Simulation summary

crystal	system	functional	result
reaction of Al(C2H5)3 with N2H4 to form Al(NH2NH)(C2H5)2 and C2H6 in the gas phase	-	ωB97X-D3(BJ)	Al–C bond distance (reacting bond, first reactant) 1.96 angstrom; first-reactant Mayer bond order for the Al–C bond that undergoes reaction 1.03; Al Hirshfeld charge (first reactant) 0.57 e; H–N bond length (reacting bond, second reactant) 1.02 angstrom; second-reactant Mayer bond order for the H–N bond that undergoes reaction 0.99
exit-channel complex of the gas-phase Ga(CH3)3 + AlI3 → Ga(CH3)2I + Al(CH3)I2 ligand exchange	S = 0	ωB97X-D3(BJ)	Al–C distance (bond formed in the reaction) 1.93 angstrom; aluminum-carbon bond order from Mayer analysis for the bond that the reaction forms 1.17
saddle point for the gas-phase Al(CH3)3 + N2H4 → Al(NH2NH)(CH3)2 + CH4 protonolysis reaction	S = 0 pathway	ωB97X-D3(BJ)	d(Al–C) of the breaking bond 2.18 angstrom; Mayer bond order of the scissile aluminum–carbon bond 0.58; d(H–N) of the breaking bond 1.34 angstrom; Mayer bond order of the scissile hydrogen–nitrogen bond 0.39; Al···N separation in the nascent bond 1.92 angstrom; Mayer bond order of the incipient Al···N bond 0.73
gas-phase ligand exchange Pt(MeCp)(CH3)3 + AlH3 → PtH(CH3)3 + AlH2(MeCp)	-	ωB97X-D3(BJ)	new Al–C bond length in the second product 2.22 angstrom; Mayer bond order of the second product's new aluminum–carbon bond 1.86; q_Hirshfeld(Al) in product 2 0.39 e
initial complex of Ni(CH2CHCH2)2 with Al(CH3)3 on the gas-phase ligand-exchange pathway to Ni(CH2CHCH2)(CH3) + Al(CH2CHCH2)(CH3)2	S = 0	ωB97X-D3(BJ)	Al–C distance (bond formed in the reaction) 3.15 angstrom; aluminum-carbon bond order from Mayer analysis for the bond that the reaction forms 0.06
gaseous AlMeCl2(PH3)	-	PBE0-D3(BJ)	interatomic distance between the central aluminum atom and the carbon atom of the ligand 1.939 angstrom; interatomic distance between the central aluminum atom and the chlorine atom of the ligand 2.130 angstrom; interatomic distance between the central aluminum atom and the phosphorus atom of the ligand 2.517 angstrom; intrinsic atomic orbital partial charge on the central aluminum 0.91 e; Bader charge of the central Al atom 2.36 e
the product complex of the gas-phase ligand exchange Al(CH3)3 + Si2H6 → AlH(CH3)2 + CH3SiH2SiH3	singlet	ωB97X-D3(BJ)	distance between the Al and C atoms whose bond is broken in the reaction 3.63 angstrom; MBO(Al–C) for the bond broken during the reaction 0.00; distance between the Si and H atoms whose bond is broken in the reaction 2.80 angstrom; MBO(Si–H) for the bond broken during the reaction 0.02; Al–H distance (bond formed in the reaction) 1.61 angstrom; aluminum-hydrogen bond order from Mayer analysis for the bond that the reaction forms 0.87
reactant complex of the gas-phase ligand exchange Ru(MeCp)2 + AlH3 → RuH(MeCp) + AlH2(MeCp)	S = 0	ωB97X-D3(BJ)	Al–C distance (bond formed in the reaction) 2.40 angstrom; aluminum-carbon bond order from Mayer analysis for the bond that the reaction forms 0.34